Calculated properties

| crystal | case | theory | remark | result |
|---|---|---|---|---|
| Si–N bond-breaking reaction between H3PO4 and SiF3-N(SiH3)2 (silicon nitride in the cluster approximation) under aqueous conditions | associative attack at 1 molar etchant, with 2 more water molecules included explicitly | ωB97M-V/SMD//B3LYP-D4 | this method missed its lab check; in ωB97M-V/SMD it lies below a neighboring minimum, so is no barrier from that side | ΔG of TS2 vs. separated reactants (H transfer, 25 °C) 20.6 kJ mol⁻¹ |
| oxidative attack of Br2 on the Zn–Se bond of the Zn(OH)(H2O)2–SeH cluster model of ZnSe in water | microsolvated by 3 additional H2O, c(etchant) = 1 mol/L, oxidation in multiple steps | ωB97M-V/C-PCM//B3LYP-D4 | this method missed its lab check; in ωB97M-V/SMD it lies below a neighboring minimum, so is no barrier from that side; includes the metal's uptake of water; the metal may hold too few waters | Gibbs energy of the second transition state relative to the separated reactants (Zn-Se breaks and Br-Br breaks, 25 °C) -61.4 kJ/mol |
| aqueous-phase H2O2 oxidation of the SiF3-SiH2OH cluster model of Si at its Si-Si bond | microsolvated by 3 additional H2O, c(etchant) = 1 mol/L, oxidation in multiple steps | DLPNO-CCSD(T)/CBS//B3LYP-D4 plus ωB97M-V/SMD solvation | this method missed its lab check; in ωB97M-V/SMD it lies below a neighboring minimum, so is no barrier from that side | ΔG of TS2 vs. separated reactants (H transfer, 25 °C) 33.6 kJ mol⁻¹ |
| cleavage of the Si–O bond by aqueous HF2⁻ in the Si(OH)3-OSi(OSiH3)3 cluster model of SiO2 | associative attack at 1 molar etchant, with 3 more water molecules included explicitly | ωB97M-V/SMD//B3LYP-D4 | this method missed its lab check; in ωB97M-V/SMD it lies below a neighboring minimum, so is no barrier from that side | ΔG of TS2 vs. separated reactants (H transfer, 25 °C) 23.4 kJ mol⁻¹ |
| combined attack of HF and H3O⁺ on a Ga(OH)2(H2O)-NHGa(OH)2(H2O) cluster representing GaN with Ga–N bond rupture in aqueous medium | pathway with the new ligand coordinating to the metal first, 3 additional explicit waters, preformed etchant complex at 1 mol/L | LC-ωPBE-D3(BJ)/SMD//B3LYP-D4 | this method missed its lab check; no saddle was found, so a constrained structure stands in for it; includes the metal's uptake of water; the metal may hold too few waters; forms with a further bridge, which can be much lower, were left out | G_rel(TS2) at 25 °C (Ga–N bond rupture, isolated reactants = 0) 7.2 kJ mol⁻¹ |
| Zr-N bond-breaking reaction in wet etching of an oxidized zirconium nitride surface (modeled as the cluster Zr(OH)3-NHZr(OH)3) by aqueous HCl | pathway with the new ligand coordinating to the metal first, 3 additional explicit waters, preformed etchant complex at 1 mol/L | PBE0-D3(BJ)/SMD//B3LYP-D4 | this method missed its lab check; includes the metal's uptake of water; the metal may hold too few waters; forms with a further bridge, which can be much lower, were left out | G_rel(TS2) at 25 °C (Zr–N bond rupture, isolated reactants = 0) -113.6 kJ mol⁻¹ |
| the aqueous cleavage of the Si-N bond of Si(OH)F2-NHSiH3 (a cluster model of silicon nitride) by HF with HCl | 3 further explicit waters, etchant at 1 mol/L, its parts already together, associative path | ωB97M-V/SMD//B3LYP-D4 | this method missed its lab check; no saddle was found, so a constrained structure stands in for it | G_rel(TS2) at 25 °C (Si–N bond rupture, isolated reactants = 0) -8.9 kJ mol⁻¹ |
| aqueous cleavage of the Si-Ge bond of Si(OH)-Ge at a corner of a ten-atom cage cut from silicon and capped with H, as on a (111) face, with Si elsewhere (a cluster model of SiGe) by HF2⁻ | associative attack at 1 molar etchant, with 3 more water molecules included explicitly | LC-ωPBE-D3(BJ)/SMD//B3LYP-D4 | this method missed its lab check; no saddle was found, so a constrained structure stands in for it | G_rel(TS2) at 25 °C (Si–Ge bond rupture, isolated reactants = 0) 85.5 kJ mol⁻¹ |